Simulation summary

| Compound | Space group | Case | Functional | Result |
|---|---|---|---|---|
| Ba-Mg-Ag compound Ba3MgAg2 | #123 | - | HISS | electronic DOS in a window of about ±0.4 eV centered on the Fermi energy 0.818 states/eV per atom |
| Hf2ZrTi3N6 (hafnium zirconium titanium nitride) | #12 | ε_[100] = -0.8%, uniaxial | GGA-PBEsol | electronic DOS in a window of about ±0.4 eV centered on the Fermi energy 0.379 states/eV per atom; elastic strain energy 0.813 meV per atom; uniaxial tensile stress (negative in compression) -3.156 GPa |